DFT results

| Compound | Symmetry | Case | Theory | Remark | Result |
|---|---|---|---|---|---|
| sapphire (aluminium oxide) | - | C in an interstitial position, net charge +4 e | GGA-PBEsol | - | smallest eigenvalue of the on-site force-constant matrix of C 21.5 eV/Å²; on-site force constant of C along the intermediate principal axis 71.1 eV/Å²; on-site force constant of C along the stiffest direction 71.1 eV/Å² |
| amorphous indium zinc oxide with an atomic In:Zn ratio of 1:2 | - | O atom (bonded to 1 In and 3 Zn at 1.97 to 2.12 Å), melt-quench model no. 1, without defects | LAK on r²SCAN geometries | such values missed their lab check; a learned potential made the glass | oxygen-17 quadrupolar coupling C_Q -1.61 MHz |
| gaseous Li(OH) | - | name: hydroxolithium | ωB97M-V//ωB97X-D3(BJ) | more diffuse functions might bind the anion more | Li-centred 2s character of the orbital holding the additional electron in the structurally relaxed anion 70 %; portion of the geometry-optimised anion's extra-electron orbital falling outside the shells occupied in the free atoms 29 %; root-mean-square radius of the excess electron's orbital at the optimized anion geometry 4.0 Å |
| bare Si(001)-2×1 | - | band of the rock of GeH2 bonded to Ge and Si (mixed with the rock of GeH2 bonded to Ge; motion of the slab's own bonds; one mode per cell) at the reacting site after the step Ge2H6(g) → Ge2H5* + H* (at neighbouring atoms of two dimers in one row (bare Si and bare Si)), 2.4 nm² surface cell | rev-vdW-DF2 | the product may have lower forms; less sure, as it couples to atoms that were held | harmonic vibrational wavenumber ν̃ 411 cm-1 |
| gas-phase dissociation Mo(O)EtCl → MoEtCl + O | - | - | PBE0-D3(BJ)//ωB97X-D3(BJ) | not checked against measurements; a ground state's spin is unsure | bond dissociation energy (BDE) at 0 K 5.99 eV |
| reaction Ti(CH3CH(CH3)O)4* → Ti(CH3CH(CH3)O)3(CH3C(CH3)O)* + H* on Si-terminated C54-TiSi2(111) | - | - | r²SCAN+rVV10//rev-vdW-DF2 | the same calculation in rev-vdW-DF2 missed its lab check; DFT didn't follow the whole path | energy barrier for the surface reaction from the adsorbed initial state 1.13 eV; transition-state level on the energy profile, with the gas-phase reactant as zero -0.87 eV |
| orthorhombic NiB (nickel monoboride) | Cmcm | after r2SCAN structural relaxation, unit cell with a < c < b | LAK + Boltzmann transport with a constant mean free path | not checked against measurements | transverse ordinary magnetoresistance Δρ/ρ0 (three-axis mean, B × mean free path = 100 T·nm) 0.72 %; transverse ordinary magnetoresistance Δρ/ρ0 (three-axis mean, B × mean free path = 1000 T·nm) 20 %; ordinary (orbital) longitudinal magnetoresistance averaged over three axes at a field–mean-free-path product of 100 T nm 0.65 %; ordinary (orbital) longitudinal magnetoresistance averaged over three axes at a field–mean-free-path product of 1000 T nm 13 % |
| cubic RhAl (rhodium aluminide) | Pm-3m | unsupported (110) film with a thickness of 1.05 nm, made, slab of 5 atomic layers, ordered O adlayer (8 atoms/nm²) on the top surface | r2SCAN meta-GGA | this method missed its lab check on elements' work functions | average work function of the top and bottom surfaces 5.42 eV |
| Ruddlesden-Popper Sr3Ti2O7 supercell (2 f.u.) in which Pb replaces 1 of the Sr atoms | - | stress-free, space group P1, the ideal Ruddlesden-Popper cell's axes a ≤ b | r²SCAN+rVV10 | this method missed its lab check; the cell is polar, so this may be a frozen ferroelectric's response | soft TO mode frequency for E ∥ a 63 cm-1; frequency of the soft mode polarized along b 112 cm-1; ω_soft (E ∥ c) 184 cm-1; relative weight of the soft mode in the phonon part of the permittivity (E ∥ a) 0.11; fractional soft-mode contribution to ε_ion along b 0.28; soft-mode share of the c-axis lattice permittivity 0.26 |
| HfO2 | Pca21 | interstitial O next to interstitial O, in its lowest form at each charge | r2SCAN meta-GGA | not checked against measurements | Ω_rel at q = 0 12.8 Å^3; dE_f/dε for biaxial strain in the (001) plane, tension positive, q = 0 -123 meV/%; formation energy change per unit tensile strain under [100] uniaxial stress, defect charge 0 -65 meV/% |
| β-Ga2O3 | C2/m | S on O's site, charge +2, on the O site with 3 Ga at 1.84 to 1.94 Å, atom: Ga with 3 O at 1.80 to 1.84 Å and 1 S at 2.25 Å, 2.2 Å from the defect | r2SCAN meta-GGA | - | ground-state partial charge on gallium from Bader analysis 1.80 e; defect-induced change in the Bader charge on gallium -0.11 e |
| Ge-doped GaAs (F-43m, 6.25% of Ga sites substituted, 1.4×10²¹ cm⁻³) | - | periodic neutral impurities, r2SCAN lattice of the undoped host, spin-orbit coupling neglected | LAK on r²SCAN geometries | not checked against measurements; the sampled k-points may miss some valleys | electron Fermi energy (EF − Ec) with the donors replaced by host atoms and their electrons compensated by jellium 0.697 eV |
| gas-phase dissociation ZrCpBr2⁺ → ZrBr2⁺ + Cp | - | - | ωB97M-V//ωB97X-D3(BJ) | not checked against measurements | dissociation energy at 0 K 5.07 eV |
| amorphous MoO3 with 4.1 × 10¹⁴ OH/cm² (model of Mo native oxide) | - | reaction [C2H3O2]* + Ru(tmm)(CO)3 → [C2H3O2]Ru(tmm)(CO)2* + CO (Ru(tmm)(CO)3 = tricarbonyl(trimethylenemethane)ruthenium) at a full inhibitor layer of acetic acid (bound by AcOH + OH* → C2H3O2* + H2O; 4.1 per nm²), surface cell area 1.46 nm² | r²SCAN+rVV10 | not checked against measurements; a structure isn't fully relaxed; one patch of a glass that a learned potential made; the reference layer relaxed to a lower form | reaction energy from the separated reactants to the adsorbed products 0.74 eV; E(separated products) − E(separated reactants) 0.93 eV |
| AlMe2(OiPr) adsorbed on hydroxylated anatase TiO2(001), with 4.7 terminal OH per nm² | - | intact molecule, surface coverage 0.78 nm^-2 | r²SCAN+rVV10 | the real surface's reconstruction is left out | shortest O(adsorbate)-Ti(surface) bond length 2.03 Å; shortest Al(adsorbate)-O(surface) bond length 1.85 Å; largest adsorption-induced change in Al-O bond length 0.135 Å; largest adsorption-induced change in C-O bond length 0.032 Å; largest adsorption-induced change in Al-C bond length 0.023 Å |
| gaseous MnO | - | name: manganese monoxide | ωB97M-V//ωB97X-D3(BJ) | - | Mn-centred 4s character of the orbital holding the additional electron in the structurally relaxed anion 77 %; portion of the geometry-optimised anion's extra-electron orbital falling outside the shells occupied in the free atoms 17 %; root-mean-square radius of the excess electron's orbital at the optimized anion geometry 2.2 Å |
| O at the coincidence interface of Ir(111) with bcc Ta(110) | - | one solute atom per 0.77 nm², matched at 6:5 surface cells, rotated by 19.5°, Ta strained by 0.8% and -1.3% | r2SCAN meta-GGA | this method missed its lab check; an idealized interface, with no sites tried inside the Ta; the conductor would break within itself first | ΔW_sep per solute atom (Rice-Wang), solute on the Ir fracture surface, negative for embrittlement 1.80 eV; change in ideal work of separation per area, solute remaining on the Ir surface 0.38 J m-2 |
| monoclinic (P21/c) HfO2 where Y and Sc occupy 3.12% and 3.12% of the cation sites and compensating vacancies occupy 1.56% of the O sites | - | fully relaxed Hf30YScO63 supercell, one special quasi-random structure | DFT-LDA | not checked against measurements | theoretical Eg (counting any defect levels) 3.60 eV |
| gas-phase ion-pair formation e⁻ + CH3CO → CMe⁺ + O⁻ + e⁻ | - | parent molecule: acetyl radical | CCSD(T)//ωB97X-D3(BJ) | not checked against measurements | thermochemical reaction threshold ΔE(0 K) 14.80 eV |
| α-quartz silicon dioxide | - | C–C defect pair (C_Si–C_Si), charge +1, C1 symmetry, local vibrational mode: the highest of 5, mainly a stretch of O-C | r2SCAN meta-GGA | - | mode kinetic energy fraction on the defect C with the shorter nearest-neighbor C–O distance 0.65; mode kinetic energy fraction on O at 1.20 Å from the defect's C 0.34; tilt of the oscillation direction away from the c-axis for the defect's carbon with the smaller separation from its nearest oxygen 55 ° |
| amorphous indium zinc oxide with an atomic In:Zn ratio of 1:3 | - | O atom (bonded to 1 In and 3 Zn at 1.91 to 2.16 Å) (the highest in coupling of 3 such), melt-quench model no. 4, without defects | HSE06 on r²SCAN geometries | such values missed their lab check; a learned potential made the glass | oxygen-17 quadrupolar coupling C_Q 3.02 MHz |
| e + TeOBr2 → Br + TeOBr+ + 2e (dissociative ionization, gas phase) | - | - | PBE0-D3(BJ)//ωB97X-D3(BJ) | not checked against measurements | thermochemical reaction threshold ΔE(0 K) 11.17 eV |
| amorphous In-Ga-Zn oxide (In:Ga:Zn = 4:2:3) | - | O atom (bonded to 2 In and 2 Ga; to 2 In and 1 Ga without the defect; 3.50 Å from the defect) at an O vacancy holding one H (charge -1; as H on metal; the missing O was bonded to 1 In, 1 Ga and 1 Zn; nearest metals Ga at 1.4 Å, In at 1.8 Å, Zn at 2.2 Å, In at 3.2 Å and Zn at 3.3 Å) | r2SCAN meta-GGA | such values missed their lab check; a learned potential made the glass; it may ionize in a larger cell; metals trap two of the electrons, and in HSE06 such forms are almost never as stable as charge +1 | oxygen-17 quadrupolar coupling C_Q 2.77 MHz; quadrupolar asymmetry parameter ηQ 0.55 |
| zinc-blende Si0.5Ge0.5 | - | vacancy–F defect pair (Va_Si–F_i), ordered compound, not a random alloy, M_tot(q = 0) = 1 μB, M_tot(q = -1) = 2 μB | r2SCAN meta-GGA | the same atoms are lower as another defect; the spin is unsure | generalised configuration coordinate offset ΔQ between the 0 and -1 charge states 2.10 amu^½ Å; maximum displacement of any atom between the q = 0 and q = -1 geometries 0.11 Å |